r2SCAN predicts that the (0001) surface of Ti2AuC in P-3m1 (remark: on (0001), next to Au) has a barrier to splitting gaseous H2O in r2SCAN of 1.48 eV, a barrier to splitting adsorbed H2O in r2SCAN of 1.74 eV and a transition-state energy for splitting H2O in r2SCAN of 1.48 eV.

r2SCAN gives the (010) surface of Nb6AgBi in Cmcm (remark: on (010), O next to Ag, H to Ag and Nb) a barrier to splitting gaseous H2O in r2SCAN of 1.74 eV, a barrier to splitting adsorbed H2O in r2SCAN of 2.05 eV and a transition-state energy for splitting H2O in r2SCAN of 1.74 eV.

r2SCAN gives the (001) face of Mo5OsGaSi in P4mm, No. 99 (remark: on the Si side of (001), with the saddle 0.81 eV below the gas) a barrier to splitting gaseous H2O in r2SCAN of 0.00 eV.

r2SCAN predicts that the (0001) face of Ta2Nb2C3As2 in P-3m1, No. 164 (remark: on (0001), next to As) has a barrier to splitting gaseous H2O in r2SCAN of 1.49 eV, a barrier to splitting adsorbed H2O in r2SCAN of 1.68 eV, a transition-state energy for splitting H2O in r2SCAN of 1.49 eV and an energy of H2O's fragments side by side in r2SCAN of 1.36 eV.

r2SCAN gives the (100) face of MgTi3N in Pm-3m, No. 221 (remark: on the MgTi side of (100), with the saddle 0.40 eV below the gas) a barrier to splitting gaseous H2O in r2SCAN of 0.00 eV.

r2SCAN gives the (010) face of Zn2GaO2N in Cmc21, No. 36 (remark: on (010), with the saddle 1.08 eV below the gas) a barrier to splitting gaseous H2O in r2SCAN of 0.00 eV.

r2SCAN gives the (001) surface of Pd19Tl5 in Pmm2 (remark: on the Pd5Tl side of (001), next to Pd) a barrier to splitting gaseous H2O in r2SCAN of 0.24 eV, a barrier to splitting adsorbed H2O in r2SCAN of 0.70 eV, a transition-state energy for splitting H2O in r2SCAN of 0.24 eV and an energy of H2O's fragments side by side in r2SCAN of -0.33 eV.